Calculated properties

LaSc<sub>3</sub>O<sub>6</sub> (lanthanum scandium oxide) (R3) | r²SCAN+D3(BJ)-ATM | calculated electronic band gap 4.84 eV
CsHF (C2/m), +1.5% strain applied along the [100] axis | vdW-DF3-opt1 | calculated electronic band gap 5.54 eV